Computed values

Within ωB97M-V//ωB97X-D3(BJ), gaseous TaCl3⁻ (quartet, anion of: tantalum trichloride) (remark: a ground state's spin is unsure) is found to have a relative electronic energy of the doublet state (quartet = 0) of 0.10 eV.
A Ga atom (bonded to 4 O; 3.22 Å from the defect) at an O vacancy holding one H (charge -1; as H on metal; the missing O was bonded to 1 In, 1 Ga and 1 Zn; nearest metals In at 1.9 Å, Ga at 2.1 Å, Zn at 2.1 Å, Ga at 2.8 Å and Ga at 3.2 Å) in non-crystalline InGaZnO4 was studied in LAK on r2SCAN geometries (remark: such values missed their lab check; a learned potential made the glass; it may ionize in a larger cell; metals trap two of the electrons, and in HSE06 such forms are almost never as stable as charge +1), where its C_Q (e²qQ/h) of ⁷¹Ga equals -20.1 MHz.
Mo(110)-supported In4 cluster (unreacted with the surface) was studied in PBEsol (remark: the same calculation in r2SCAN+rVV10 missed its lab check; a larger cell may hold a lower, longer shape), where its energy of the heaped or upright form less the flat-lying form equals 1.16 eV.
the aqueous cleavage of the Si-N bond of Si(OH)3-NHSiH3 (a cluster model of silicon nitride) by water (helped by NH3) (3 further explicit waters, etchant at 1 mol/L, associative path) was studied in LC-ωPBE-D3(BJ)/SMD//B3LYP-D4 (remark: this method missed its lab check), where its Gibbs free energy of the product complex relative to the separated reactants at 25 °C equals -14.9 kJ/mol.
a freestanding (010) film of orthorhombic TiO2 (brookite, space group Pbca) with a thickness of 2 cation layers (indexed on a 9.2 × 5.4 × 5.1 Å cell, bare) was studied in r2SCAN+rVV10 (remark: not checked against measurements; the film left that phase as it relaxed, and what it became depends on the search), where its surface excess stress per side of the slab, parallel to the 5.12 Å cell axis (negative if compressive) equals 0.90 N/m, its surface excess stress per side of the slab, at right angles to the 5.12 Å cell axis (negative if compressive) equals -3.27 N/m and its excess shear stress abs(σ12) per slab surface (axis 1 along the 5.12 Å lattice vector) equals 0.00 N/m.
gaseous ZrS (name: zirconium monosulfide) was studied in ωB97X-D3(BJ) (remark: a ground state's spin is unsure), where its r(Zr-S) equals 2.151 Å.
Within transition-state theory on optB88-vdW//r2SCAN+rVV10, the reaction O-H* + Hf(MeCp)2Me2 → O-Hf(MeCp)Me2* + MeCpH (Hf(MeCp)2Me2 = dimethylbis(methylcyclopentadienyl)hafnium) on amorphous SiO2 surface bearing 4.1 OH groups per nm² (1.45 nm² cell, gas at 10 Pa) (remark: r2SCAN+rVV10 missed its lab check on sticking probabilities; one patch of a glass that a learned potential made; the saddle may be that of another motion; the slab has a lower form; with estimated vibrations) is found to have a log10 of the rate constant from the adsorbed state in s⁻¹ at 250 °C of -0.5.
an isolated pair of neutral Be and Ne atoms (lowest electronic state found, head-on collision, by centre-of-mass energy) was studied in scalar-relativistic Hartree-Fock (remark: not checked against measurements), where its apsis of the collision at 1 eV equals 1.891 Å, its apsis of the collision at 3 eV equals 1.296 Å, its apsis of the collision at 10 eV equals 0.988 Å, its apsis of the collision at 30 eV equals 0.779 Å, its apsis of the collision at 100 eV equals 0.567 Å and its apsis of the collision at 300 eV equals 0.3634 Å.
Within PBE0-D3(BJ)//ωB97X-D3(BJ), the dissociative attachment process e + TaClBr2 → Br⁻ + TaClBr in the gas phase (remark: not checked against measurements; a ground state's spin is unsure) is found to have a thermochemical threshold at 0 K of 0.81 eV.
Within optB88-vdW//rev-vdW-DF2, the reaction SiC* → C* + Si* on Al/Sc-terminated Al3Sc(111) (remark: not checked against measurements; an adsorbed atom has sunk below the surface) is found to have a ΔrE for separately adsorbed species of -0.91 eV.
the gas-phase reaction cyclo[C(CH2CH3)CH2CH2CH2CH2CH] → cyclo[C(CH2CH3)CH2CH2CH2CHCH] + H was studied in optB88-vdW//PBE0-D3(BJ) (remark: not checked against measurements), where its reaction enthalpy ΔrH at T = 298 K equals 332.1 kJ/mol.
Within r2SCAN ΔSCF, a pair made of a substitutional carbon impurity at the aluminum site and a substitutional carbon impurity at the oxygen site in alpha-Al2O3 (charge +3, atom: C with 2 O at 1.48 to 1.51 Å, 1 C at 1.49 Å and 1 Al at 2.16 Å, part of the defect) (remark: such values missed their lab check) is found to have an initial-state term of ΔEB(C 1s) (reference: C on the Al site, defect charge +1) of -3.16 eV.
Within r2SCAN+rVV10//rev-vdW-DF2, solid Zr(C7H7)2Cl2 (C7H7 has SMILES C=Cc1cc[cH-]c1) (molecular crystal, space group C2/c, 2 formula units per primitive cell) (remark: the same calculation in rev-vdW-DF2 missed its lab check on differences between like compounds) is found to have a static sublimation energy without vibrational contributions of 137.1 kJ/mol and a ΔH_subl at T = 298 K of 132.4 kJ/mol.
Within r2SCAN+rVV10 with HSE06 band edges, interstitial Ru in gamma-InSe in R3m (with the pure elements as reservoirs) (remark: a lower state may be missing; not checked against measurements) is found to have a formation energy for EF in the middle of the band gap of 1.93 eV and a preferred defect charge q with the electron chemical potential at mid-gap of 0.00 e.
Within transition-state theory on rev-vdW-DF2//r2SCAN+rVV10, the reaction Me* → CH2* + H* (ligand's decomposition on a metal; following CH4 → Me* + H) on unpassivated Ru(0001) surface (1.01 nm² cell) is found to have a log10 of the rate coefficient for crossing the barrier, in s⁻¹, at 100 °C of 8.5, a log10 of the rate coefficient for crossing the barrier, in s⁻¹, at 200 °C of 9.4, a log10 of the rate coefficient for crossing the barrier, in s⁻¹, at 300 °C of 10.0 and a log10 of the rate coefficient for crossing the barrier, in s⁻¹, at 400 °C of 10.4.
The etch reaction MgCl2(s) + 2 HI(g) → MgI2(g) + 2 HCl(g) of bulk solid MgCl2 in R-3m was studied in r2SCAN+rVV10, where its overall reaction energy per atom removed equals 2.56 eV.